Compound; Space group; Method; Remark; E_mix (ref. Pd2SeS3 and Pd2SeTe3, both P21) [meV per atom]
Pd4Se2Te3S3; P1; r2SCAN+rVV10; doubtful: it includes the strain energy of another functional's geometry; 45.45